Computed values

- adsorbed CH₃CH(CH₃)NC(CH₃)NC(CH₃)CH₃ on Cu(111): rev-vdW-DF2 shortest C–Cu bond length between adsorbate and surface 2.08 Å, shortest N–Cu bond length between adsorbate and surface 1.99 Å, longest C–C bond in the adsorbed species 1.53 Å, d_max(C-N) within the adsorbate 1.48 Å
- Ru(EtCp)2 adsorbed on bare Cu2O(111), coverage 0.81 per nm², intact: r2SCAN+rVV10 (remark: the surface is metastable, as it has a lower form) shortest bond from adsorbate C to surface Cu 2.11 Å, largest change in carbon-carbon bond length on adsorption 0.052 Å, largest Δd(Ru-C) on adsorption 0.023 Å